Calculated properties

Formula  Case  Method  WBI between Hf and the ligand's donor N  Lowest Wiberg index between hafnium and a hydroxo ligand  Highest WBI among the Hf–OH bonds  Wiberg bond index between hafnium and the aqua ligand
[Hf(NCS)(OH)₃(H₂O)₂] in aqueous solution  distorted octahedral, singlet, ligand bound by 1 N; ligand, in any protonation state: thiocyanate  ωB97M-V/SMD//B3LYP-D4 with no outer waters  0.48  0.82  0.89  0.30